Calculated properties

| Crystal | Space group | Functional | ΔH_f [eV atom⁻¹] |
|---|---|---|---|
| Bi2O2S (bismuth oxysulfide) | C2/c | DFT (PBEsol) | -0.93 |
| Sr-Ta-Pt compound SrTa2Pt2 | I4/mmm | PET-OMat-S (machine-learned potential) | -0.39 |